[transition-state theory on r2SCAN+rVV10] H/Si₀.₅Ge₀.₅(100)-(2×1) at a coverage of one H on each dimer atom, etch step (*Ge)2(*SiH)Ge(OH) + H2O(g) → (*Ge)(*SiH)Ge(OH)2 + *GeH (H2O breaking the Ge-Ge back bond), A_cell = 1.22 nm² (remark: this method missed its lab check on barriers; one random arrangement of the alloy): log10 of the rate of passage through the TS in s⁻¹ per free site from the gas-phase reactant at 1 Torr and 25 °C = -16.2, log10 of the rate of passage through the TS in s⁻¹ per free site from the gas-phase reactant at 1 Torr and 250 °C = -8.6, log10 of the rate of passage through the TS in s⁻¹ per free site from the gas-phase reactant at 1 Torr and 600 °C = -4.4, log10 of the rate constant in s⁻¹ for reaction from the adsorbed state at 25 °C = -14.1, log10 of the rate constant in s⁻¹ for reaction from the adsorbed state at 250 °C = -3.5, log10 of the rate constant in s⁻¹ for reaction from the adsorbed state at 600 °C = 2.2